With kinetic Monte Carlo on PET-MAD (a learned potential), we obtain for O/Pt(111) (30 L O2 at 400 K) an oxygen coverage of 0.60 ML.
Calculations on O/Ru(0001) (1000 L O2 at 250 K) with kinetic Monte Carlo on r²SCAN (VASP) yield an oxygen coverage of 0.75 ML.
With kinetic Monte Carlo on BEEF-vdW (VASP), we obtain for O/W(110) (100 L O2 at 300 K) an oxygen coverage of 1 ML.